{"compound": "delafossite silver aluminate", "space_group": "#166", "method": "PBE", "bulk modulus [GPa]": 151}
{"compound": "Co1 Ni2 Sn6", "space_group": "#71", "method": "PET-OMat-S (machine-learned potential)", "bulk modulus [GPa]": 80}
{"compound": "wurtzite AlAs", "space_group": "P63mc", "system": "on the lattice of GaAs", "method": "PET-MAD-S 1.6+D3(BJ) (machine-learned potential)", "bulk modulus [GPa]": 73, "measured": "unstrained AlAs (F-43m): bulk modulus = 77.2 GPa"}
{"compound": "As1 Ga2 Sb1", "space_group": "#156", "method": "r2SCAN+D3(BJ)-ATM", "bulk modulus [GPa]": 62}